Relaxed structures from a DFT study of these cases:
- C on O's site with added H near the interface of amorphous HfO2 on amorphous InGaZnO4
- C on O's site near the interface of amorphous HfO2 on amorphous InGaZnO4

They can include metastable forms and reference structures, such as a clean host or a free molecule. Learned potentials proposed many of the starting structures, and made any amorphous part.

A periodic cell (CGa20HHf40In20O159Zn20, charge +5), relaxed in r2SCAN:
261
Lattice="11 0 0 0 11 0 0 0 26.3517" pbc="T T T"
O 7.82 1.09 0.082
O 6.019 8.421 0.118
In 1.748 9.326 0.198
O 5.204 0.015 0.432
Ga 0.81 4.402 0.681
O 3.43 8.204 0.7
In 9.514 2.188 0.826
O 4.417 5.186 0.843
Zn 5.336 1.926 0.876
O 10.38 5.69 0.88
O 0.199 8.022 1.105
O 7.221 5.616 1.612
Zn 7.016 7.673 1.627
O 7.633 9.796 1.557
Zn 3.247 3.903 1.836
O 0.766 10.304 1.841
In 1.876 1.048 1.901
In 4.783 9.589 1.852
In 9.707 9.644 1.863
O 3.686 2.075 2.05
O 0.76 2.862 1.969
Zn 7.295 0.649 2.079
O 1.774 5.358 2.062
Zn 5.902 4.365 2.224
Ga 8.99 5.594 2.2
O 6.528 2.525 2.341
In 3.585 6.654 2.318
Ga 0.586 6.802 2.437
O 8.816 7.543 2.391
O 9.203 3.734 2.476
O 9.247 0.918 2.66
O 5.35 7.77 2.81
O 3.199 10.438 2.983
O 1.915 7.814 3.202
O 4.391 4.702 3.386
O 5.879 10.939 3.38
Zn 4.312 1.093 3.625
O 10.421 5.944 3.642
Ga 1.501 9.607 3.565
Zn 8.04 2.681 3.678
In 0.065 3.873 3.66
O 10.396 9.384 4.009
O 1.214 0.655 4.068
In 9.124 7.649 4.512
In 10.202 0.532 4.638
O 7.611 6.011 4.664
In 5.82 7.197 4.763
Ga 6.861 10.382 4.795
O 3.736 6.719 4.858
O 9.876 2.813 5.029
O 7.289 8.657 5.011
O 1.584 4.157 5.122
O 6.914 3.044 5.229
O 8.248 0.497 5.347
O 3.745 1.91 5.337
In 3.755 4.612 5.303
O 1.898 9.308 5.526
Ga 7.17 4.705 5.848
In 2.193 0.502 5.919
Ga 2.999 7.877 6.028
Zn 5.459 2.062 6.11
O 5.931 0.024 6.297
O 5.539 5.357 6.417
H 1.457 2.682 6.545
C 1.512 3.784 6.454
O 9.794 7.502 6.513
O 0.221 0.553 6.646
Ga 9.82 3.39 6.742
O 4.758 8.308 6.714
Zn 0.428 8.48 6.736
Ga 7.755 0.845 7.106
O 2.628 4.284 7.086
O 0.388 4.3 7.159
O 8.492 4.734 7.3
O 1.924 7.292 7.387
Ga 4.917 9.997 7.428
O 3.21 10.689 7.624
O 6.488 2.075 7.791
Ga 8.98 6.528 7.797
Zn 5.476 6.763 7.751
O 9.134 2.129 7.87
O 8.545 10.505 8.097
Zn 1.623 5.635 8.257
O 7.351 7.159 8.503
In 10.426 0.373 8.567
O 0.449 9.251 8.597
O 4.04 2.873 9.043
Ga 2.207 9.878 8.992
O 5.777 10.289 9.01
In 7.686 3.26 9.092
Zn 5.371 1.338 9.28
O 4.487 6.312 9.309
O 10.216 6.476 9.256
In 7.591 9.142 9.273
Zn 2.502 1.911 9.368
O 1.38 0.429 9.564
Ga 4.271 4.489 9.828
O 3.451 8.859 9.883
Ga 10.855 8.178 9.996
O 6.2 4.506 10.147
O 2.321 5.299 10.107
O 9.892 1.025 10.496
O 6.796 1.865 10.532
Ga 3.063 7.107 10.532
O 4.133 0.542 10.593
O 9.294 8.953 10.582
O 8.891 3.857 10.684
In 6.34 6.575 10.722
Ga 9.616 5.552 10.799
O 6.378 8.674 10.928
Ga 4.797 9.779 10.878
O 1.319 7.801 11.039
O 1.746 2.476 11.116
In 8.168 0.609 11.449
Zn 0.581 0.69 11.481
Ga 1.71 4.255 11.644
O 8.257 6.46 11.595
O 3.825 4.009 11.794
O 4.443 6.794 11.841
Zn 6.78 3.398 11.861
O 10.997 4.994 11.869
In 3.652 1.888 12.011
O 0.338 9.979 12.497
In 9.762 3.157 12.565
In 8.758 8.453 12.614
O 4.516 9.751 12.711
O 7.91 2.135 12.964
Ga 4.451 5.357 12.955
Ga 1.107 8.338 12.958
O 7.847 10.402 13.031
O 10.931 1.611 13.191
O 6.194 4.668 13.166
O 2.076 6.721 13.438
O 10.488 7.444 13.353
O 1.507 3.965 13.541
Zn 5.761 8.62 13.528
O 2.87 1.01 13.602
Zn 7.812 5.832 13.816
O 7.298 7.654 13.788
O 9.45 4.613 14.004
Zn 10.535 10.766 14.019
Hf 0.312 5.695 14.161
Zn 3.436 10.213 14.28
Hf 1.515 2.177 14.547
Hf 7.463 0.938 14.703
O 1.897 8.902 14.698
O 4.239 5.508 14.754
O 5.672 2.274 15.036
O 4.727 8.319 15.219
Hf 3.028 7.18 15.294
O 9.11 10.926 15.307
Hf 5.683 4.24 15.439
O 0.773 0.373 15.551
O 7.37 5.202 15.676
O 6.132 10.83 15.742
O 8.469 2.367 15.751
O 1.671 5.69 15.825
O 2.942 2.701 15.894
O 0.127 2.87 15.877
O 10.235 6.026 15.894
Hf 9.214 4.291 16.239
O 3.429 10.702 16.169
Hf 4.538 1.294 16.546
Hf 10.068 1.213 16.597
Hf 5.819 9.054 16.817
Hf 1.304 9.749 16.77
O 7.502 8.075 16.944
O 2.396 7.891 17.125
O 10.803 8.275 17.144
O 5.401 4.288 17.352
Hf 1.809 3.403 17.532
Hf 0.609 6.435 17.471
O 10.904 4.359 17.66
O 5.046 7.4 17.845
O 10.491 10.628 17.817
O 5.857 1.474 18.032
O 8.319 4.677 17.978
Hf 6.76 6.14 18.175
Hf 9.04 8.777 18.159
O 9.357 2.038 18.29
O 3.483 2.297 18.288
O 2.229 10.258 18.394
O 1.036 1.964 18.6
O 2.13 5.192 18.572
O 5.123 9.908 18.573
O 7.978 10.44 18.563
Hf 3.539 8.507 19.027
Hf 5.229 3.228 19.162
O 8.107 7.222 19.221
Hf 9.838 3.842 19.335
O 10.597 6.135 19.337
Hf 9.66 0.472 19.64
Hf 2.559 0.861 19.684
O 5.857 5.311 19.718
O 1.666 7.786 19.697
Hf 6.319 0.264 19.764
O 9.986 8.904 19.995
O 6.862 2.522 20.142
O 4.569 1.302 20.376
Hf 1.395 5.79 20.409
O 0.493 0.195 20.623
O 8.645 4.838 20.572
O 2.991 9.947 20.628
O 0.452 4.04 20.721
O 4.277 7.614 20.656
O 9.686 2.246 20.752
O 4.147 3.863 20.77
O 8.116 0.192 20.933
Hf 9.275 6.76 20.93
Hf 0.793 9.139 21.06
O 2.264 2.015 21.366
O 5.979 9.962 21.457
Hf 4.686 5.734 21.567
Hf 7.528 3.567 21.711
O 0.189 7.035 21.785
Hf 0.377 2.236 21.864
O 7.883 7.862 21.884
O 2.573 5.945 22.024
Hf 4.171 9.277 22.23
Hf 4.116 2.367 22.288
O 6.508 5.234 22.319
Hf 7.883 9.823 22.414
O 2.092 8.687 22.614
O 10.056 9.569 22.587
O 4.002 0.276 22.831
O 6.157 2.435 22.836
O 8.964 5.719 22.89
O 5.067 7.429 23.102
O 8.718 2.921 23.212
O 4.172 4.316 23.192
O 0.611 0.839 23.468
O 0.43 3.418 23.509
Hf 7.234 6.767 23.539
Hf 1.578 6.961 23.48
O 8.506 0.15 24.028
O 7.194 8.792 24.131
O 3.238 2.193 24.295
Hf 9.729 4.422 24.269
Hf 10.388 10.448 24.372
O 6.113 0.316 24.536
Hf 7.288 2.017 24.534
O 3.922 9.336 24.496
O 0.109 6.04 24.604
Hf 4.121 0.323 24.84
O 2.998 6.352 24.851
O 0.614 8.655 24.875
Hf 1.199 2.089 25.002
O 5.782 5.863 24.98
Hf 4.073 4.321 25.141
Hf 4.589 7.566 25.216
O 8.445 6.436 25.278
O 5.571 2.958 25.608
O 8.259 3.63 25.565
Hf 10.158 7.337 25.829
Hf 7.235 10.053 25.792
O 10.785 0.85 25.94
O 10.75 3.393 25.896
O 9.289 9.296 25.909
O 2.382 0.387 26.103
O 2.3 3.705 26.115
Zn 7.108 5.06 26.119

A periodic cell (CGa20HHf40In20O159Zn20, charge +5), relaxed in r2SCAN:
261
Lattice="11 0 0 0 11 0 0 0 26.3517" pbc="T T T"
O 7.796 1.091 0.071
O 6.003 8.432 0.13
In 1.727 9.354 0.203
O 5.198 0.035 0.416
Ga 0.803 4.444 0.646
O 3.409 8.228 0.701
In 9.483 2.207 0.786
O 4.409 5.219 0.82
Zn 5.312 1.945 0.863
O 10.361 5.714 0.88
O 0.175 8.047 1.127
O 7.207 5.65 1.612
O 7.629 9.8 1.565
Zn 6.997 7.706 1.658
Zn 3.224 3.934 1.792
In 4.759 9.625 1.838
In 1.878 1.078 1.906
In 9.707 9.644 1.861
O 0.772 10.332 1.891
Zn 7.274 0.665 2.045
O 3.68 2.119 2.05
O 0.776 2.897 1.951
O 1.753 5.392 2.039
Zn 5.877 4.395 2.195
Ga 8.979 5.625 2.195
O 6.514 2.563 2.312
In 3.582 6.666 2.302
O 8.794 7.546 2.449
O 9.177 3.76 2.467
Ga 0.582 6.834 2.466
O 9.224 0.953 2.645
O 5.306 7.819 2.834
O 3.197 10.523 2.956
O 1.94 7.82 3.222
O 5.847 0.012 3.351
O 4.36 4.742 3.354
Zn 8.013 2.683 3.643
In 0.031 3.872 3.604
Ga 1.578 9.636 3.583
Zn 4.293 1.177 3.651
O 10.425 5.941 3.667
O 10.401 9.392 3.991
O 1.225 0.793 4.153
In 10.182 0.496 4.589
In 9.103 7.703 4.559
O 7.522 6.123 4.8
In 5.762 7.322 4.805
Ga 6.831 10.466 4.766
O 9.976 2.779 5.02
O 3.739 6.647 4.978
O 7.27 8.749 4.983
O 6.972 3.096 5.221
O 1.558 4.155 5.199
O 8.223 0.562 5.331
In 3.876 4.493 5.308
O 3.771 2.142 5.357
O 2.069 9.424 5.443
Ga 7.147 4.745 5.91
In 2.129 0.619 6.041
Ga 2.946 7.891 6.038
Zn 5.504 2.113 6.141
O 5.856 0.079 6.248
C 1.455 4.423 6.446
O 9.831 7.655 6.536
O 5.495 5.146 6.603
O 0.097 10.982 6.59
Ga 9.796 3.443 6.673
O 4.758 8.282 6.733
Zn 0.369 8.916 6.75
Ga 7.735 0.865 7.104
O 0.328 4.491 7.092
O 2.516 4.679 7.099
O 8.555 4.793 7.286
O 1.744 7.499 7.348
Ga 4.889 10.009 7.398
H 1.475 1.996 7.57
O 3.184 10.677 7.653
O 6.513 2.12 7.806
O 9.207 2.133 7.785
Ga 9.043 6.626 7.79
Zn 5.447 6.712 7.77
O 8.496 10.517 8.089
In 10.374 0.374 8.509
Zn 1.39 6.082 8.535
O 7.378 7.146 8.482
O 0.553 9.499 8.827
O 5.774 10.301 8.944
Zn 2.041 2.193 9.046
In 7.789 3.305 9.085
O 10.356 6.617 9.235
Ga 2.363 9.932 9.175
In 7.527 9.137 9.252
Zn 5.51 1.282 9.396
O 3.959 2.688 9.353
O 4.593 6.228 9.394
Ga 4.329 4.41 9.891
O 3.615 8.81 9.924
O 2.302 5.487 10.134
O 2.066 0.413 10.18
O 6.253 4.388 10.234
Ga 10.882 8.393 10.157
O 10.084 0.92 10.444
O 7.144 1.818 10.405
O 9.208 3.88 10.475
O 9.217 8.993 10.6
Ga 9.723 5.615 10.743
In 6.379 6.513 10.748
Ga 3.145 7.143 10.683
O 1.466 2.753 10.82
O 6.41 8.639 10.956
O 4.937 0.567 11.147
O 1.375 7.913 11.11
Ga 4.873 9.737 11.066
In 8.344 0.511 11.442
In 3.319 1.747 11.487
O 8.307 6.42 11.531
Zn 0.648 0.512 11.57
Ga 1.707 4.374 11.626
O 3.713 3.991 11.758
Zn 6.705 3.148 11.885
O 0.026 5.147 11.92
O 4.532 6.712 11.94
In 9.838 3.153 12.436
O 0.153 9.851 12.533
In 8.704 8.391 12.651
O 4.239 9.363 12.758
O 7.988 2.067 12.933
Ga 4.454 5.193 12.959
Ga 1.063 8.288 13.027
O 10.883 1.542 13.138
O 7.956 10.37 13.062
O 6.174 4.479 13.177
O 2.668 0.954 13.265
O 2.051 6.652 13.436
O 10.435 7.395 13.409
O 1.44 3.894 13.496
Zn 5.547 8.267 13.542
O 7.201 7.483 13.69
Zn 7.809 5.688 13.76
O 9.449 4.528 13.966
Zn 10.414 10.731 14.034
Hf 0.282 5.634 14.148
Zn 3.325 10.279 14.164
Hf 1.526 2.105 14.466
Hf 7.471 0.897 14.701
O 4.229 5.429 14.748
O 1.863 8.835 14.716
O 5.707 2.213 15.088
Hf 3.003 7.103 15.288
O 4.734 8.163 15.323
Hf 5.682 4.181 15.449
O 9.068 10.872 15.398
O 0.745 0.313 15.507
O 7.372 5.134 15.649
O 8.489 2.322 15.746
O 6.127 10.776 15.744
O 2.963 2.608 15.813
O 0.158 2.827 15.844
O 1.667 5.601 15.832
O 10.22 5.971 15.888
O 3.383 10.687 16.045
Hf 9.201 4.239 16.222
Hf 4.55 1.217 16.531
Hf 10.092 1.186 16.604
Hf 1.303 9.701 16.731
Hf 5.846 9.004 16.811
O 7.526 8.018 16.925
O 2.395 7.829 17.122
O 10.805 8.23 17.127
Hf 1.801 3.36 17.447
O 5.408 4.303 17.369
Hf 0.594 6.381 17.453
O 10.892 4.301 17.65
O 10.494 10.583 17.821
O 5.083 7.384 17.926
O 5.866 1.46 18.028
O 8.316 4.635 17.975
Hf 9.048 8.744 18.14
O 3.48 2.275 18.241
Hf 6.758 6.103 18.191
O 9.351 1.996 18.293
O 2.267 10.229 18.338
O 1.038 1.905 18.512
O 5.098 9.916 18.526
O 2.115 5.138 18.55
O 7.965 10.391 18.562
Hf 3.544 8.48 19.008
Hf 5.211 3.203 19.143
O 8.117 7.195 19.218
Hf 9.827 3.81 19.326
O 10.601 6.101 19.329
Hf 9.654 0.433 19.631
Hf 2.546 0.835 19.638
Hf 6.312 0.251 19.737
O 5.876 5.276 19.75
O 1.675 7.756 19.691
O 9.99 8.867 19.992
O 6.846 2.504 20.134
O 4.551 1.287 20.351
Hf 1.398 5.748 20.381
O 0.496 0.167 20.597
O 8.657 4.821 20.584
O 2.973 9.927 20.607
O 9.689 2.208 20.744
O 0.449 4.006 20.711
O 4.272 7.606 20.664
O 4.125 3.853 20.751
O 8.103 0.175 20.921
Hf 9.278 6.757 20.921
Hf 0.808 9.11 21.034
O 2.252 1.99 21.33
O 5.963 9.952 21.444
Hf 4.679 5.723 21.557
Hf 7.493 3.572 21.689
Hf 0.373 2.213 21.848
O 0.192 7.019 21.775
O 7.874 7.861 21.876
O 2.565 5.926 22.011
Hf 4.162 9.265 22.213
Hf 4.093 2.352 22.259
O 6.499 5.235 22.331
Hf 7.865 9.822 22.405
O 2.084 8.676 22.613
O 10.032 9.564 22.589
O 3.985 0.269 22.814
O 6.131 2.425 22.822
O 8.965 5.738 22.895
O 5.058 7.432 23.104
O 8.683 2.936 23.197
O 4.163 4.308 23.174
O 0.606 0.831 23.468
O 0.408 3.406 23.496
Hf 7.228 6.773 23.532
Hf 1.573 6.945 23.456
O 8.491 0.157 24.024
O 7.178 8.794 24.133
Hf 9.72 4.421 24.247
O 3.214 2.189 24.274
Hf 10.373 10.447 24.359
O 6.099 0.312 24.518
Hf 7.262 2.02 24.513
O 3.91 9.339 24.494
O 0.111 6.035 24.612
Hf 4.107 0.325 24.82
O 2.998 6.352 24.839
O 0.604 8.666 24.884
Hf 1.189 2.092 24.994
O 5.78 5.867 24.977
Hf 4.071 4.336 25.116
Hf 4.581 7.572 25.211
O 8.44 6.453 25.278
O 5.556 2.961 25.588
O 8.254 3.629 25.565
Hf 10.155 7.343 25.823
Hf 7.222 10.055 25.783
O 10.771 0.86 25.941
O 10.745 3.411 25.889
O 9.276 9.301 25.912
O 2.372 0.403 26.108
O 2.296 3.724 26.099
Zn 7.117 5.079 26.115

A periodic cell (CGa20HHf40In20O159Zn20, charge +7), relaxed in r2SCAN:
261
Lattice="11 0 0 0 11 0 0 0 26.3517" pbc="T T T"
O 7.758 1.085 0.012
O 5.854 8.494 0.04
In 1.595 9.38 0.131
O 5.051 0.154 0.407
Ga 0.784 4.372 0.631
O 3.264 8.219 0.595
In 9.484 2.167 0.781
O 10.249 5.702 0.775
Zn 5.05 2.075 0.929
O 10.983 8.081 1.04
O 7.133 5.614 1.414
Zn 6.861 7.638 1.537
O 7.541 9.777 1.456
O 4.147 4.992 1.582
In 4.694 9.624 1.733
In 9.601 9.701 1.74
O 0.648 10.376 1.743
In 1.855 1.067 1.886
O 0.649 2.829 1.893
Zn 7.139 0.662 1.96
O 1.57 5.429 1.957
Ga 8.867 5.57 2.064
O 3.593 2.145 2.286
O 6.394 2.525 2.345
Zn 5.846 4.418 2.255
Ga 0.38 6.813 2.337
In 3.36 6.791 2.289
O 8.626 7.467 2.408
O 9.135 0.921 2.532
O 9.147 3.753 2.484
Zn 2.958 3.928 2.704
O 5.186 7.829 2.72
O 3.083 10.379 2.849
O 1.716 7.824 3.123
O 5.811 10.865 3.304
Zn 7.869 2.758 3.544
Ga 1.384 9.615 3.481
O 10.287 5.956 3.641
Zn 4.222 0.945 3.708
In 0.039 3.897 3.654
O 10.331 9.402 3.849
O 6.022 5.206 3.997
O 1.174 0.544 4.06
In 10.151 0.566 4.434
O 1.984 3.962 4.404
In 9.171 7.742 4.423
In 5.673 7.156 4.647
Ga 6.779 10.266 4.685
O 3.592 6.581 4.804
O 7.232 8.511 4.852
O 10.198 2.679 5.128
O 8.262 0.276 5.172
O 7.396 3.106 5.406
O 3.886 1.021 5.55
O 1.703 9.123 5.518
Ga 6.146 4.412 5.601
In 2.02 0.273 5.989
In 2.742 4.939 6.001
Ga 2.889 7.833 5.995
Ga 8.98 3.185 6.348
O 6.783 6.032 6.379
O 6.161 10.79 6.432
O 4.595 4.095 6.527
O 9.632 7.458 6.474
O 10.969 10.911 6.535
O 4.692 8.166 6.641
Zn 10.997 8.887 6.712
Zn 4.205 2.224 6.93
Ga 7.864 0.305 6.96
O 2.017 2.184 7.135
O 2.086 6.625 7.155
Ga 8.416 6.34 7.323
Ga 4.89 9.874 7.373
O 8.665 1.848 7.641
O 8.918 4.559 7.611
O 3.145 10.333 7.616
Zn 5.47 6.684 7.723
C 1.262 2.931 7.834
O 1.646 4.169 7.981
O 8.744 10.191 8.107
O 0.204 2.516 8.407
In 10.5 0.401 8.468
O 7.401 7.07 8.725
O 0.565 9.262 8.739
O 4.731 2.32 8.797
Zn 1.376 6.081 8.856
O 5.792 10.036 8.987
O 4.845 5.733 9.202
Ga 2.353 9.805 9.178
In 8.394 3.217 9.261
In 7.634 9.017 9.358
Ga 5.066 3.967 9.548
Zn 5.879 0.928 9.551
H 1.884 3.632 9.791
O 10.594 6.586 9.781
O 3.562 8.608 9.915
O 2.041 0.394 10.033
O 6.839 4.253 10.202
Ga 10.806 8.382 10.219
O 7.504 1.574 10.278
O 10.323 0.812 10.479
O 2.216 5.995 10.64
In 6.407 6.365 10.644
O 1.815 3.271 10.692
O 9.612 3.772 10.826
O 9.193 9.123 10.801
Ga 4.903 9.546 10.919
Zn 0.07 2.493 10.993
In 3.412 1.659 11.091
Ga 9.787 5.589 11.142
O 6.454 8.497 11.089
O 5.011 0.344 11.214
O 4.624 3.403 11.322
Ga 2.96 7.535 11.415
O 1.253 8.588 11.387
Zn 1.009 0.031 11.638
In 8.631 0.41 11.606
O 8.256 6.375 11.756
Zn 6.628 3.045 11.9
Ga 1.755 4.805 11.936
O 4.61 6.435 11.958
O 0.034 5.048 12.521
O 3.9 8.935 12.487
In 8.362 8.467 12.733
O 2.49 0.799 12.767
Ga 4.379 4.798 12.817
O 10.728 10.176 12.756
O 0.197 2.033 13.031
O 7.961 2.055 12.956
O 2.749 3.89 13.177
Ga 0.739 8.648 13.212
O 7.801 10.475 13.226
O 6.104 4.359 13.375
O 1.837 6.885 13.433
Zn 5.229 7.817 13.45
In 9.612 3.223 13.455
O 10.19 7.697 13.63
Zn 7.393 5.823 13.883
O 6.991 7.653 13.976
Zn 3.407 10.163 13.952
Zn 10.549 0.305 14.188
O 9.171 5.046 14.212
Hf 2.19 2.041 14.426
Hf 10.974 6.064 14.407
O 4.246 5.812 14.636
O 1.732 9.077 14.742
Hf 7.555 0.921 14.803
O 3.507 0.607 15.172
Hf 2.902 7.253 15.232
O 4.459 8.614 15.189
O 6.086 2.408 15.348
O 0.926 0.572 15.518
O 8.962 2.715 15.486
Hf 5.343 4.315 15.525
O 9.23 0.272 15.558
O 0.883 3.055 15.591
O 3.517 3.118 15.737
O 1.505 5.848 15.847
O 6.15 10.872 15.82
O 7.011 5.383 15.904
O 10.058 6.199 16.238
Hf 8.884 4.571 16.373
Hf 4.778 1.411 16.535
Hf 5.792 9.031 16.712
Hf 1.093 9.877 16.725
Hf 10.469 1.717 16.77
O 7.39 7.944 16.898
O 2.287 7.983 17.078
O 10.694 8.426 17.15
Hf 1.967 3.545 17.306
O 10.585 3.907 17.461
O 5.204 4.423 17.484
Hf 0.628 6.673 17.596
O 4.897 7.427 17.739
O 10.632 10.861 17.763
O 2.479 10.42 17.992
O 5.98 1.552 18.11
O 3.503 2.317 18.131
O 8.042 4.588 18.133
Hf 6.541 6.125 18.134
Hf 8.866 8.65 18.126
O 1.083 2.009 18.237
O 9.144 1.916 18.278
O 5.082 9.938 18.411
O 1.967 5.212 18.492
O 7.884 10.318 18.472
Hf 3.447 8.545 18.905
Hf 5.197 3.269 19.213
O 10.47 6.048 19.217
O 7.975 7.172 19.222
Hf 9.671 3.696 19.309
Hf 9.568 0.347 19.536
Hf 2.527 0.878 19.515
O 1.495 7.772 19.51
Hf 6.248 0.236 19.702
O 5.739 5.376 19.792
O 9.889 8.981 19.877
O 4.496 1.306 20.279
O 6.792 2.627 20.253
O 0.49 0.168 20.441
Hf 1.238 5.715 20.387
O 2.882 9.964 20.437
O 0.348 3.969 20.625
O 8.598 4.768 20.596
O 4.124 7.641 20.563
O 9.691 2.094 20.668
O 3.997 3.882 20.718
O 7.99 0.159 20.834
Hf 9.134 6.671 20.894
Hf 0.659 9.154 20.968
O 2.194 2.003 21.208
O 5.866 9.921 21.378
Hf 4.52 5.78 21.518
O 0.045 6.988 21.677
Hf 0.329 2.142 21.791
Hf 7.368 3.695 21.81
O 7.834 7.842 21.885
O 2.424 5.966 21.966
Hf 4.029 9.299 22.14
Hf 4.006 2.35 22.219
Hf 7.767 9.83 22.339
O 6.282 5.297 22.392
O 9.985 9.6 22.449
O 1.964 8.686 22.481
O 3.912 0.28 22.735
O 6.005 2.492 22.879
O 8.741 5.623 22.878
O 3.966 4.305 23.123
O 4.901 7.462 23.054
O 8.614 2.858 23.155
O 0.585 0.79 23.381
O 0.33 3.365 23.42
Hf 1.434 6.989 23.438
Hf 7.088 6.822 23.52
O 8.398 0.136 23.926
O 7.013 8.837 24.041
O 3.155 2.172 24.205
Hf 9.663 4.34 24.192
Hf 10.293 10.446 24.271
O 3.725 9.385 24.409
O 6.004 0.326 24.494
Hf 7.191 2.006 24.511
O 10.929 6.05 24.472
Hf 4.018 0.344 24.788
O 2.83 6.374 24.808
O 0.51 8.645 24.789
Hf 1.121 2.078 24.946
Hf 3.917 4.322 25.033
O 5.485 5.866 25.105
Hf 4.404 7.638 25.149
O 8.229 6.557 25.238
O 8.179 3.629 25.488
O 5.445 3.047 25.644
Hf 10.004 7.327 25.741
Hf 7.155 10.062 25.714
O 10.673 0.833 25.808
O 10.666 3.391 25.844
O 9.177 9.304 25.772
O 2.179 3.719 25.942
Zn 6.949 4.98 25.987
O 2.289 0.447 26.062
